According to DFT (LDA), rutile-phase TiO2 containing 1 B and 1 Ta in place of Ti atoms per 16 formula units (lowest-energy configuration found, relaxed to zero stress, space group P1, parent rutile axes with a ≤ b) (remark: the same calculation in r2SCAN+rVV10 missed its lab check; the rutile cell can't hold a distortion that may lower it; the cell is polar, so this may be a frozen ferroelectric's response; undoped rutile TiO2 comes out much too soft) has a soft-mode frequency along a of 71 cm-1, a soft-mode frequency along b of 77 cm-1, a soft-mode frequency along c of 84 cm-1, a soft-mode share of the ionic permittivity along a of 0.27, a soft-mode share of the ionic permittivity along b of 0.18 and a soft-mode share of the ionic permittivity along c of 0.26.

According to DFT-PBEsol, BaO in the rock-salt structure with Mg occupying 1 of the 16 Ba sites in the cell (space group R3m, zero stress, pseudocubic axes with a ≤ b ≤ c) (remark: the same calculation in r2SCAN+rVV10 missed its lab check; the cell is polar, so this may be a frozen ferroelectric's response) has a soft-mode frequency along a of 105 cm-1, a soft-mode frequency along b of 105 cm-1, a soft-mode frequency along c of 105 cm-1, a soft-mode share of the ionic permittivity along a of 0.20, a soft-mode share of the ionic permittivity along b of 0.20 and a soft-mode share of the ionic permittivity along c of 0.20.

At the r2SCAN+rVV10 level, SrZrO3 (perovskite, 8 f.u.) with Y-for-Zr substitution (×1) and interstitial H (×1) (most stable configuration found, fully relaxed, P1 symmetry, pseudocubic a ≤ b ≤ c) (remark: this method missed its lab check; the cell is polar, so this may be a frozen ferroelectric's response) shows a soft-mode frequency along a of 219 cm-1, a soft-mode frequency along b of 216 cm-1, a soft-mode frequency along c of 68 cm-1, a soft-mode share of the ionic permittivity along a of 0.25, a soft-mode share of the ionic permittivity along b of 0.16 and a soft-mode share of the ionic permittivity along c of 0.12.

According to DFT (LDA), Nd-doped anatase TiO2 with 2 Nd substituting for Ti and 1 oxygen vacancy per 16 formula units (lowest-energy configuration found, zero stress, space group Pm, axes of the ideal anatase cell with a ≤ b) (remark: the same calculation in r2SCAN+rVV10 missed its lab check; the anatase cell is partly reconstructed; functionals give different space groups; the cell is polar, so this may be a frozen ferroelectric's response) has a soft-mode frequency along a of 36 cm-1, a soft-mode frequency along b of 265 cm-1, a soft-mode frequency along c of 316 cm-1, a soft-mode share of the ionic permittivity along a of 0.34, a soft-mode share of the ionic permittivity along b of 0.25 and a soft-mode share of the ionic permittivity along c of 0.14.

According to DFT-PBEsol, Ruddlesden-Popper Sr4Ti3O10 with 2 La for Sr and 2 Sc for Ti in 2 formula units (lowest arrangement found, stress-free, space group P1, the ideal Ruddlesden-Popper cell's axes a ≤ b) (remark: the same calculation in r2SCAN+rVV10 missed its lab check; the Ruddlesden-Popper cell can't hold tilts that may lower it; the cell is polar, so this may be a frozen ferroelectric's response) has a soft-mode frequency along a of 102 cm-1, a soft-mode frequency along b of 126 cm-1, a soft-mode frequency along c of 190 cm-1, a soft-mode share of the ionic permittivity along a of 0.11, a soft-mode share of the ionic permittivity along b of 0.11 and a soft-mode share of the ionic permittivity along c of 0.10.

At the DFT-PBEsol level, Ruddlesden-Popper Sr4Ti3O10 with 1 Ba for Sr in 2 formula units (stress-free, space group Amm2, the ideal Ruddlesden-Popper cell's axes a ≤ b) (remark: the same calculation in r2SCAN+rVV10 missed its lab check) shows a soft-mode frequency along a of 27 cm-1, a soft-mode frequency along b of 27 cm-1, a soft-mode frequency along c of 176 cm-1, a soft-mode share of the ionic permittivity along a of 0.62, a soft-mode share of the ionic permittivity along b of 0.62 and a soft-mode share of the ionic permittivity along c of 0.26.

At the DFT (LDA) level, rutile-type TiO2 with 1 substitutional In on the Ti sublattice and 1 interstitial H per 16-formula-unit cell (lowest-energy configuration found, relaxed to zero stress, space group P1, parent rutile axes with a ≤ b) (remark: the same calculation in r2SCAN+rVV10 missed its lab check; the rutile cell can't hold a distortion that may lower it; the cell is polar, so this may be a frozen ferroelectric's response; undoped rutile TiO2 comes out much too soft) shows a soft-mode frequency along a of 111 cm-1, a soft-mode frequency along b of 102 cm-1, a soft-mode frequency along c of 76 cm-1, a soft-mode share of the ionic permittivity along a of 0.11, a soft-mode share of the ionic permittivity along b of 0.11 and a soft-mode share of the ionic permittivity along c of 0.20.

At the DFT-PBEsol level, Ga/Sb co-substituted anatase TiO2 with 1 Ga and 1 Sb on the Ti sublattice per 16 f.u. (lowest-energy configuration found, zero stress, space group Pm, axes of the ideal anatase cell with a ≤ b) (remark: the same calculation in r2SCAN+rVV10 missed its lab check) shows a soft-mode frequency along a of 241 cm-1, a soft-mode frequency along b of 237 cm-1, a soft-mode frequency along c of 304 cm-1, a soft-mode share of the ionic permittivity along a of 0.52, a soft-mode share of the ionic permittivity along b of 0.15 and a soft-mode share of the ionic permittivity along c of 0.11.